At the r2SCAN+rVV10//rev-vdW-DF2 level, the reaction Al(CH3)3* → Al(CH3)2* + CH3* on Al-terminated γ-TiAl(110) precovered with 17.5 F per nm² (1.37 nm² cell) (remark: the same calculation in rev-vdW-DF2 missed its lab check on clean surfaces' barriers; the surface itself rearranges; the layer rearranges into a lower form than its reference; the layer has a lower arrangement that the search missed; the barrier may be too high, as the path starts above the reactants' lowest state; the search may have missed a lower arrangement of the layer; may include a further rebuilding of the surface; the slab's lower magnetic state isn't used) shows a reverse Ea relative to isolated adsorbed products of 1.94 eV.
At the r2SCAN+rVV10 level, a surface N atom (bonded to 3 Si, and to Al of the adsorbate; level with the adsorbate-free surface's top heavy atom) beside reacted AlCl3 (split into AlCl (on N) and 2 × Cl (on Si)) on bare (10-10) face of beta-Si3N4 (θ = 0.76 nm⁻²) (remark: other products may be lower) shows a length of the shortest nitrogen–silicon bond of 1.78 Å, a longest N–Si bond length of 1.81 Å and a d(N–Al_ads) of 2.20 Å.
According to r2SCAN on r2SCAN+rVV10 geometries, one HCl molecule in amorphous SiO2 of ordinary density, built by bond switching (at one cell's bottleneck, in a ring of 7 Si and 7 O atoms, centred 2.36 Å from the nearest atom of the undisturbed glass, closest contact H to O 1.47 Å) (remark: not checked against measurements; the glass is a bond-switching model) has an energy barrier for permeation from the gas phase to the highest saddle point on the most favourable path through the glass of 1.24 eV and a diffusion barrier (highest point on the lowest-barrier path through the glass, relative to the lowest-energy site) of 1.38 eV.
At the rev-vdW-DF2 level, an ordered monolayer of the phosphonic acid C4H11O3P (R-PO(OH)2 → RPO3* + H2, R = butyl) on clean Pt(111) single-crystal surface (surface density 3.75 molecules per nm², 1 in each cell) (remark: this kind of calculation missed its lab check; such tilts were far too large) shows a tail-group tilt (from surface normal) of 50 degrees.
According to r2SCAN, a (11-20)-oriented surface of Ni2Al3 in P-3m1, no. 164 (D513 structure, 16.0 Å slab, relaxed in the 1×1 cell, cut between atomic planes 2.00 Å apart, with Ni and Al outermost on both sides) has a vacuum work function of 4.81 eV.
At the r2SCAN+rVV10 level, a C atom (bonded to 3 H and C; C-C 1.51 Å) of intact adsorbed Hf(NEtMe)4 on Ru(0001) surface with a 1/4 ML p(2×2) oxygen adlayer in hcp hollow sites (θ = 0.57 nm⁻²) shows a length of the shortest carbon–hydrogen bond of 1.09 Å, a longest C–H bond length of 1.13 Å and a height above the topmost non-hydrogen atom of the adsorbate-free surface of 1.5 Å.
According to harmonic transition-state theory on optB88-vdW//rev-vdW-DF2, SiBrI3* dissociation to SiBrI2* and I* on Mo/Si-terminated t-MoSi2(110) (remark: the same calculation in rev-vdW-DF2 missed its lab check on barriers; the barrier may be too low, as DFT didn't follow the whole path) has a log10 of the rate constant of the forward reaction in s⁻¹ at 200 °C of 9.3, a log10 of the rate constant of the forward reaction in s⁻¹ at 300 °C of 9.8, a log10 of the rate constant of the forward reaction in s⁻¹ at 400 °C of 10.2, a log10(k_rev/s⁻¹) at 300 °C, per site at unit coverages of 2.7 and a log10 of the reactive uptake coefficient per gas-surface collision at T = 300 °C of 0.0.
At the harmonic transition-state theory on rev-vdW-DF2 level, the reaction IrH(PF3)4* → IrH(PF3)3* + PF3* on Ir(111) precovered with 5.0 O per nm² (1.61 nm² cell) (remark: this method missed its lab check on clean surfaces' barriers; the saddle is mainly another motion than the bond's breaking; may be too fast, as any rise to the separated fragments isn't counted) shows a log10 of the rate constant of the forward reaction in s⁻¹ at 200 °C of 2.1, a log10 of the rate constant of the forward reaction in s⁻¹ at 300 °C of 3.7 and a log10 of the rate constant of the forward reaction in s⁻¹ at 400 °C of 4.8.